First-principles data

K8Cu3Co2O10 [Cm] was studied in PBE+U, where its maximum local spin moment equals 1.820 μB.